Q: What does LDA give for AlBN2 (space group P3m1) (under an applied pressure of 8 GPa)?
A: The volume is 7.8 Å³ per atom.

Task: estimate the GGA-PBE result for BiNbO4 (space group Pmn21).
Answer: mean electron effective mass 1.85 electron masses